| Crystal | Space group | System | Method | Result |
|---|---|---|---|---|
| SnHfSi2O8 | Imm2, No. 44 | - | HSE06@PBE | computed min. direct gap 4.843 eV |
| GaSBr | Pmmn, No. 59 | under uniaxial strain of -1.2% in the [010] direction | PBE+D3(BJ) | distance from sulfur to the furthest atom in its first coordination sphere 2.508 Å; average lateral strain 0.558 % |